Simulation summary

HISS predicts that a (V_O + 2H) defect near the interface of Al2O3 with the GaN(0001) substrate (4.8 Å into amorphous Al2O3 from interface 1 (Ga face, (0001), of GaN)) (remark: one site in one model; a lower state of another sort isn't counted; a lower structure may be missing; the passivant doesn't stay bonded at the defect; a nearby site is lower; not checked against measurements) has an energy to remove 2 H atoms to the free-atom limit, Fermi level at the top of the GaN valence band of 8.17 eV.
optB86b-vdW on r2SCAN geometries gives Mn on Nb's site in NbSi2 (P6222) (rich limits set by the pure elements or spontaneous vacancies, ignoring other compounds) (remark: not checked against measurements) a Mn impurity formation energy in the Nb-rich limit, referenced to bulk Mn of 1.50 eV and a Mn impurity formation energy in the Si-rich limit, referenced to bulk Mn of -0.10 eV.
r2SCAN predicts that an As vacancy near the interface of pseudomorphic In0.5Al0.5As on In0.5Ga0.5As(001) (d_int = 3.7 Å in In0.5Ga0.5As (interface #1), 1NN shell: 2 Ga, 2 In) (remark: one site in one model; one charge is only metastable; the same calculation in HSE06 missed its lab check) has a Fermi level position above the In0.5Ga0.5As VBM where the stable charge state changes between +3 and +1 of -0.52 eV and a Fermi level position above the In0.5Ga0.5As VBM where the stable charge state changes between +1 and 0 of 0.52 eV.
rev-vdW-DF2 predicts that HCN on Al/Co-terminated CoAl(110) with 2.2 preadsorbed I atoms/nm² (cell cross-section 0.91 nm^2) has a minimum bond length from adsorbed-species carbon to surface cobalt of 2.01 Å, a minimum bond length from adsorbed-species carbon to surface aluminum of 2.19 Å, a minimum bond length from adsorbed-species nitrogen to surface aluminum of 1.87 Å, a minimum bond length from adsorbed-species nitrogen to surface cobalt of 1.99 Å, a C–H bond length in the adsorbate of 1.10 Å and a C–N bond length in the adsorbate of 1.31 Å.
PBEsol ΔSCF on r2SCAN+rVV10 geometries predicts that a surface Hf atom (bonded to 5 O, and to S of the adsorbate; 0.8 Å below the adsorbate-free surface's top heavy atom) beside intact adsorbed H2S on bare monoclinic HfO2(001) (coverage 0.95 per nm²) (remark: its lab check passed, but had no case like this; the surface is metastable, as it has a lower form; its calibration, in a metal, may not carry over; at best metastable, as a reacted form is lower; less sure for a transition metal in a compound) has a Hf 4f7/2 BE (vs. E_vac of the adsorbate-free surface, one-point calibration to experiment) of 21.76 eV.
r2SCAN+rVV10 gives the •Si≡Si3 defect near the HfO2/Si(001) interface (0.7 Å into the Si from interface 2, the lower (001) face of Si against HfO2, total charge 0, reaction: Si-Cl + H2O → Si-OH + HCl) (remark: one path at one site in one model; an end point may not be fully relaxed; the climb out of an intermediate well exceeds this barrier; more than one step, with one saddle converged; not checked against measurements) a forward reaction barrier of 0.92 eV.
HSE06 predicts that Fe on Ga's site next to O on N's site in wurtzite GaN (P63mc) (charge 0, spin 2, about Cs symmetry, nucleus: Fe with 3 N at 1.98 to 2.07 Å and 1 O at 2.20 Å, part of the defect and with the most spin) (remark: transition-metal guests' couplings missed their lab check; the orbital term is left out, and may be large) has a smallest-magnitude eigenvalue of the iron-57 hyperfine A-tensor of 0.32 MHz, a ⁵⁷Fe principal HFCC (middle of the three by magnitude) of -14.7 MHz, a largest-magnitude principal value of the ⁵⁷Fe hyperfine tensor of -19.2 MHz and a core-polarization contribution to the ⁵⁷Fe isotropic hyperfine coupling constant of -29.6 MHz.
r2SCAN gives an O atom (bonded to 4 In at 2.07 to 2.25 Å) in amorphous indium gallium oxide with an atomic In:Ga ratio of 3:1 (defect-free, melt-quenched sample 6) (remark: such values missed their lab check; a learned potential made the glass) an electric quadrupole coupling constant C_Q of the O-17 nucleus of 2.83 MHz and an EFG asymmetry parameter η of 0.28.
TASK predicts that an O vacancy–Y complex (2 Y in place of 2 neighbouring Hf) near the interface between monoclinic HfO2(001) and amorphous SiO2 (located in the monoclinic-phase HfO2, 0.2 Å off interface #1) (remark: one site in one model; a metastable level in HSE06; the defect moves or rebonds away from this site; involves a charge at which the stack's own anions bond to each other; the same calculation in HSE06 missed its lab check) has a Fermi level above the monoclinic HfO2 VBM at which charge states +2 and +1 have equal formation energy of 0.75 eV.
RPBE on rescaled r2SCAN geometries gives an additional Ar atom in a-Ti37Al27C36 (avg. over cells, w/o ZPE) (remark: not checked against measurements; a site's energy may be too low, if the glass itself settled; a saddle's energy may be too low, if the glass itself settled; a most stable site has a host atom moved to another place, and a lower one may have been missed; an unconverged hop may be higher; leaves out a cell with no converged saddle; for H in metallic glasses such barriers are mostly above the measured ones; a learned potential made the glass) an Ea,diff of 2.74 eV.
ωB97M-V/C-PCM//B3LYP-D4 gives reaction of Sn(OH)3-OIn(OH)2(H2O) with H3PO4 in water breaking the Sn-O bond (cluster model of an In, Ga, Zn or Sn oxide such as IGZO or ITO) (plus 3 explicit H2O, etchant conc. 1 M, route beginning with attachment of the incoming group to the metal) (remark: this method missed its lab check; the metal has fewer neighbors than in many solids, so may react far more easily than its film; the metal may hold too few waters; ωB97M-V's barriers on metals are below measured ones; forms with a further bridge, which can be much lower, were left out) a maximum Gibbs energy rise from the reactants or any on- or off-path minimum to a later transition state at 25 °C of 73.4 kJ/mol and a lg(k/s⁻¹) per bond from Eyring theory at 25 °C and c(etchant) = 1 mol/L of -0.1.
rev-vdW-DF2 gives subsurface O interstitial in Si-terminated C49-TiSi2(021) (axes a < c < b, 1.2 O atoms/nm², most stable site up to 2.37 Å deep) (remark: the real surface would probably be partly covered by its own adatoms; metastable, as a structure with a displaced host atom lies lower) a maximum relaxation distance of any host atom of 0.79 Å and a strain energy in the host matrix of 0.87 eV.